DFT results

1. clean (100)-oriented TiN surface, reaction Ru(EtCp)2 → C14H17Ru* + H* (by C-H scission, on the surface's metal atoms; Ru(EtCp)2 = bis(ethylcyclopentadienyl)ruthenium) at a full inhibitor layer of butanethiol (bound by BuSH → C4H9S* + ½ H2; 5.6 per nm²), A = 1.78 nm², P = 10 Pa: transition-state theory on r2SCAN+rVV10 (remark: not checked against measurements; from a constrained structure, not a true saddle; the inhibitors move aside, over an unknown barrier; the reference layer relaxed to a lower form; with estimated vibrations) log10 of the reactive sticking coefficient at 250 °C -40.5
2. ligand-exchange reaction Rh(CH2CHCH2)3(g) + SiH3N(CH3)2(g) → Rh(CH2CHCH2)2(N(CH3)2)(g) + SiH3CH2CHCH2(g): transition-state theory with Eckart tunneling on ωB97M-V//ωB97X-D3(BJ) (remark: not checked against measurements) log₁₀ reaction probability per collision (100 °C, high-pressure limit) -25.6, log₁₀ reaction probability per collision (200 °C, high-pressure limit) -22.0, log₁₀ reaction probability per collision (300 °C, high-pressure limit) -19.5, log₁₀ reaction probability per collision (400 °C, high-pressure limit) -17.8
3. amorphous MoO3, OH coverage 4.1 nm⁻² (native MoOx model), reaction [C4H9S]* + MoO2Cl2 → Cl* + [C4H9S]MoO2Cl at a full inhibitor layer of butanethiol (bound by BuSH + OH* → C4H9S* + H2O; 4.1 per nm²), A = 1.46 nm², P = 10 Pa: transition-state theory on HSE06-D3(BJ)//r2SCAN+rVV10 (remark: not checked against measurements; no saddle was found; one patch of a glass that a learned potential made; the products lie above the transition state; with estimated vibrations) log10 of the reactive sticking coefficient at 400 °C -12.4
4. homogeneous gas reaction in which PtCl2(CO)2 oxidatively adds HI to afford PtHCl2I(CO)2: transition-state theory with Eckart tunneling on ωB97M-V//ωB97X-D3(BJ) (remark: this method missed its lab check on rates; may be far slower at low pressure) log₁₀ reaction probability per collision (100 °C, high-pressure limit) -19.4, log₁₀ reaction probability per collision (200 °C, high-pressure limit) -16.1, log₁₀ reaction probability per collision (300 °C, high-pressure limit) -13.9, log₁₀ reaction probability per collision (400 °C, high-pressure limit) -12.4
5. gas-phase reaction MoCl5 + cyclo[NHSiH2NHSiH2] → Mo(cyclo[NSiH2NHSiH2])Cl4 + HCl, second reactant: a molecular model of a silazane ring of two Si; surface modeled: silicon nitride: transition-state theory with Eckart tunneling on ωB97M-V//ωB97X-D3(BJ) (remark: not checked against measurements; a structure keeps a stray imaginary mode) log₁₀ reaction probability per collision (100 °C, high-pressure limit) -5.3, log₁₀ reaction probability per collision (200 °C, high-pressure limit) -5.4, log₁₀ reaction probability per collision (300 °C, high-pressure limit) -5.5, log₁₀ reaction probability per collision (400 °C, high-pressure limit) -5.6
6. the gas-phase oxidative addition RhH(CO)3 + SiH2Cl2 → RhH(SiH2Cl)Cl(CO)3: transition-state theory with Eckart tunneling on ωB97M-V//ωB97X-D3(BJ) (remark: this method missed its lab check on rates; may be far slower at low pressure) log₁₀ reaction probability per collision (100 °C, high-pressure limit) -14.2, log₁₀ reaction probability per collision (200 °C, high-pressure limit) -12.4, log₁₀ reaction probability per collision (300 °C, high-pressure limit) -11.3, log₁₀ reaction probability per collision (400 °C, high-pressure limit) -10.5
7. the gas-phase protolysis MoF6 + HI → MoF5I + HF: transition-state theory with Eckart tunneling on ωB97M-V//ωB97X-D3(BJ) (remark: this method missed its lab check on rates) log₁₀ reaction probability per collision (100 °C, high-pressure limit) -18.6, log₁₀ reaction probability per collision (200 °C, high-pressure limit) -15.4, log₁₀ reaction probability per collision (300 °C, high-pressure limit) -13.3, log₁₀ reaction probability per collision (400 °C, high-pressure limit) -11.8
8. gas-phase silylation Al(CH3CH(CH3)O)(CH3)2 + Si2H6 → Al(SiH3)(CH3)2 + SiH3OCH(CH3)2: transition-state theory with Eckart tunneling on ωB97M-V//ωB97X-D3(BJ) (remark: not checked against measurements) log₁₀ reaction probability per collision (100 °C, high-pressure limit) -13.1, log₁₀ reaction probability per collision (200 °C, high-pressure limit) -11.7, log₁₀ reaction probability per collision (300 °C, high-pressure limit) -10.8, log₁₀ reaction probability per collision (400 °C, high-pressure limit) -10.1
9. amorphous WO3 surface bearing 4.1 OH groups per square nanometer, a model of the native oxide on W metal, reaction C2H3O2* + H2O → AcOH + OH* at a full inhibitor layer of acetic acid (bound by AcOH + OH* → C2H3O2* + H2O; 3.4 per nm²), A = 1.46 nm², P = 10 Pa: transition-state theory on rev-vdW-DF2//r2SCAN+rVV10 (remark: r2SCAN+rVV10 missed its lab check on layers' densities and losses; a higher saddle may lie on the way; one patch of a glass that a learned potential made) log10 of the reactive sticking coefficient at 250 °C -13.9
10. gas-phase reaction WF6 + Si(CH3)(OSiH3)3 → W(CH3)F5 + SiF(OSiH3)3, second reactant: a molecular model of a methyl; surface modeled: a low-k organosilicate: transition-state theory with Eckart tunneling on ωB97M-V//ωB97X-D3(BJ) (remark: not checked against measurements) log₁₀ reaction probability per collision (100 °C, high-pressure limit) -36.9, log₁₀ reaction probability per collision (200 °C, high-pressure limit) -30.5, log₁₀ reaction probability per collision (300 °C, high-pressure limit) -26.4, log₁₀ reaction probability per collision (400 °C, high-pressure limit) -23.4
11. gas-phase abstraction Pt(MeCp)(CH3)3 + OH → Pt(cyclo[C(CH2)CHCHCHCH])(CH3)3 + H2O: transition-state theory with Eckart tunneling on ωB97M-V//ωB97X-D3(BJ) (remark: not checked against measurements) log₁₀ reaction probability per collision (100 °C, high-pressure limit) -4.6, log₁₀ reaction probability per collision (200 °C, high-pressure limit) -4.5, log₁₀ reaction probability per collision (300 °C, high-pressure limit) -4.5, log₁₀ reaction probability per collision (400 °C, high-pressure limit) -4.4
12. the gas-phase oxidative addition CuI + H2 → CuH2I: transition-state theory with Eckart tunneling on ωB97M-V//ωB97X-D3(BJ) (remark: this method missed its lab check on rates; needs a change of spin, so may be far slower; may be far slower at low pressure; a path in another spin may be far faster) decadic logarithm of the limiting high-pressure reaction probability per collision for the S = 1 pathway at 100 °C -47.3, decadic logarithm of the limiting high-pressure reaction probability per collision for the S = 1 pathway at 200 °C -37.7, decadic logarithm of the limiting high-pressure reaction probability per collision for the S = 1 pathway at 300 °C -31.3, decadic logarithm of the limiting high-pressure reaction probability per collision for the S = 1 pathway at 400 °C -26.9
13. gas-phase reaction Hf(N(CH3)2)3Cp + HOSiH2OSiH2OH → Hf(OSiH2OSiH2OH)(N(CH3)2)3 + CpH, second reactant: a molecular model of a pair of neighbouring silanols; surface modeled: silica: transition-state theory with Eckart tunneling on ωB97M-V//ωB97X-D3(BJ) (remark: not checked against measurements; a proton relay through the neighboring OH wasn't searched, and can be far lower; another of the model's groups binds in the highest saddle, which may lie too low) log₁₀ reaction probability per collision (100 °C, high-pressure limit) -9.6, log₁₀ reaction probability per collision (200 °C, high-pressure limit) -9.3, log₁₀ reaction probability per collision (300 °C, high-pressure limit) -9.0, log₁₀ reaction probability per collision (400 °C, high-pressure limit) -8.8
14. monoclinic ZrO2(-111), hydroxylated (4.5 bridging OH per nm²), reaction OH* + AcOH → OAc* + H2O (AcOH = acetic acid), A = 1.33 nm², P = 10 Pa: transition-state theory on ωB97M-V//r2SCAN+rVV10 (remark: r2SCAN+rVV10 missed its lab check on sticking probabilities; an upper limit; no saddle was found) log10 of the reactive sticking coefficient at 250 °C 0.0
15. clean W(110), reaction Mo(PhEt)2 → C16H19Mo* + H* (by C-H scission; Mo(PhEt)2 = bis(ethylbenzene)molybdenum) at a full inhibitor layer of aniline (bound by aniline → C6H6N* + ½ H2; 2.0 per nm²), A = 1.48 nm², P = 10 Pa: transition-state theory on rev-vdW-DF2//r2SCAN+rVV10 (remark: not checked against measurements; a structure isn't fully relaxed; with estimated vibrations) log10 of the reactive sticking coefficient at 250 °C 0.0
16. bimolecular gas-phase abstraction step H + TiI4 → TiI3 + HI: transition-state theory with Eckart tunneling on ωB97M-V//ωB97X-D3(BJ) (remark: not checked against measurements) log₁₀ reaction probability per collision (100 °C, high-pressure limit) -2.3, log₁₀ reaction probability per collision (200 °C, high-pressure limit) -2.1, log₁₀ reaction probability per collision (300 °C, high-pressure limit) -1.9, log₁₀ reaction probability per collision (400 °C, high-pressure limit) -1.8
17. gas-phase ligand exchange WH2Cp2 + Al(CH3)2Cl → WHCp2Cl + AlH(CH3)2: transition-state theory with Eckart tunneling on ωB97M-V//ωB97X-D3(BJ) (remark: not checked against measurements) log₁₀ reaction probability per collision (100 °C, high-pressure limit) -20.8, log₁₀ reaction probability per collision (200 °C, high-pressure limit) -17.8, log₁₀ reaction probability per collision (300 °C, high-pressure limit) -15.8, log₁₀ reaction probability per collision (400 °C, high-pressure limit) -14.3
18. gas-phase reaction Hf(CH3)2Cp2 + B(OH)(OSiH3)2 → Hf(OB(OSiH3)2)(CH3)2Cp + CpH, second reactant: a molecular model of boron's hydroxyl; surface modeled: silica: transition-state theory with Eckart tunneling on ωB97M-V//ωB97X-D3(BJ) (remark: not checked against measurements; part of the path wasn't followed, so the barrier may be higher) log₁₀ reaction probability per collision (100 °C, high-pressure limit) -17.6, log₁₀ reaction probability per collision (200 °C, high-pressure limit) -15.4, log₁₀ reaction probability per collision (300 °C, high-pressure limit) -14.0, log₁₀ reaction probability per collision (400 °C, high-pressure limit) -12.9
19. gas-phase reaction Al(CH3CH(CH3)O)(CH3)2 + cyclo[OSiH2OSiH2OSiH2OSiH2] → Al(OSiH2OSiH2OSiH2OSiH2OCH(CH3)2)(CH3)2, second reactant: a molecular model of a siloxane ring of four Si; surface modeled: silica: transition-state theory with Eckart tunneling on ωB97M-V//ωB97X-D3(BJ) (remark: not checked against measurements; overstated, as the saddle lies below the reactants) log₁₀ reaction probability per collision (100 °C, high-pressure limit) 0.0, log₁₀ reaction probability per collision (200 °C, high-pressure limit) -0.1, log₁₀ reaction probability per collision (300 °C, high-pressure limit) -0.7, log₁₀ reaction probability per collision (400 °C, high-pressure limit) -1.7
20. gas-phase abstraction MoH2Cp2 + OH → MoHCp2 + H2O: transition-state theory with Eckart tunneling on ωB97M-V//ωB97X-D3(BJ) (remark: not checked against measurements; overstated, as the saddle lies below the reactants) log₁₀ reaction probability per collision (100 °C, high-pressure limit) -0.4, log₁₀ reaction probability per collision (200 °C, high-pressure limit) -0.9, log₁₀ reaction probability per collision (300 °C, high-pressure limit) -1.3, log₁₀ reaction probability per collision (400 °C, high-pressure limit) -1.6
21. AlN(0001), with NH2 on three in four of the top Al atoms and NH3 on the rest, reaction N-H* + Hf(NO3)4 → N-Hf(NO3)3* + HNO3, 1.00 nm² cell, gas at 10 Pa: transition-state theory on HSE06-D3(BJ)//r2SCAN+rVV10 (remark: r2SCAN+rVV10 missed its lab check on sticking probabilities; a higher saddle may lie on the way; an upper limit; the polar slab has an unscreened field) log10 of the reactive sticking coefficient at 250 °C -18.8
22. a-Si3N4 with 4.3 NH2/nm² and 4.3 NH/nm², reaction Mo(PhEt)2 → Mo(PhEt)* + PhEt (Mo(PhEt)2 = bis(ethylbenzene)molybdenum) at a full inhibitor layer of butanal (bound by butanal → C4H8O*; 0.9 per nm²), A = 1.16 nm², P = 10 Pa: transition-state theory on ωB97M-V//r2SCAN+rVV10 (remark: not checked against measurements; from a constrained structure, not a true saddle; its edge-sharing tetrahedra may be unusually reactive; one patch of a glass that a learned potential made; the slab has a lower form; with estimated vibrations) log10 of the reactive sticking coefficient at 250 °C -13.5
23. gas-phase addition reaction of WOF4 with SiH4 giving WH(SiH3O)F4: transition-state theory with Eckart tunneling on ωB97M-V//ωB97X-D3(BJ) (remark: not checked against measurements; may be far slower at low pressure) log₁₀ reaction probability per collision (100 °C, high-pressure limit) -19.0, log₁₀ reaction probability per collision (200 °C, high-pressure limit) -15.8, log₁₀ reaction probability per collision (300 °C, high-pressure limit) -13.6, log₁₀ reaction probability per collision (400 °C, high-pressure limit) -12.1
24. gas-phase formation of SiH2ClCH3 and Al(CH3)2Cl from SiH2Cl2 and Al(CH3)3 via ligand exchange: transition-state theory with Eckart tunneling on ωB97M-V//ωB97X-D3(BJ) (remark: not checked against measurements) log₁₀ reaction probability per collision (100 °C, high-pressure limit) -14.6, log₁₀ reaction probability per collision (200 °C, high-pressure limit) -12.7, log₁₀ reaction probability per collision (300 °C, high-pressure limit) -11.4, log₁₀ reaction probability per collision (400 °C, high-pressure limit) -10.5